Simulation summary

crystal, case, functional, Co-O separation at the saddle point for the dissociating bond [Å], magnitude of the TS imaginary frequency with the slab atoms held fixed [cm-1], net atomic Bader charges summed over the adsorbate in the transition state [e], ZPE(TS) − ZPE(reactant state) [eV]
reaction CoO(tmeda)* → Co(tmeda)* + O* on Co(0001), tmeda: tetramethylethylenediamine, rev-vdW-DF2, 2.29, 17, -0.36, -0.01